First-principles data

cubic Laves phase NpRu2 (100), terminated by a half-occupied layer of Np over 2 Ru by DFT-r2SCAN -> surface energy σ 1.9 J/m²
C15 LuAl2 (100), terminated by a half-occupied layer of Lu over 2 Al by DFT-r2SCAN -> surface energy σ 1.6 J/m²
MgSn2O3 (100) (Pnma), terminated by O over MgSn and Sn by DFT-r2SCAN -> surface energy σ 0.6 J/m²
ordered In0.25Ga0.75Sb (210) (P-43m), terminated by a half-occupied layer of InGa over Sb by r2SCAN+rVV10 -> surface energy σ 0.8 J/m²